| Formula | Symmetry | Case | Functional | Remark | ²⁷Al isotropic hyperfine coupling constant [MHz] | ²⁷Al anisotropic hyperfine constant b (A∥ = a + 2b) [MHz] |
|---|---|---|---|---|---|---|
| corundum (Al2O3) | - | C at the Al position, charge 0, spin 1/2, about C3 symmetry, nucleus: Al with 6 O at 1.86 to 1.96 Å, 5.72 Å from the atom with the most spin, mean of 3 alike | r²SCAN on HSE06 geometries | the isotropic part lacks core polarization | 2.36 | 0.22 |
| wurtzite AlN | P6_3mc, no. 186 | N-site vacancy, charge +2, spin 1/2, about C3v symmetry, nucleus: Al with 3 N at 1.82 Å, 3.66 Å from the atom with the most spin | DD-PBE0 on HSE06 geometries | the isotropic part lacks core polarization | -8.35 | 2.59 |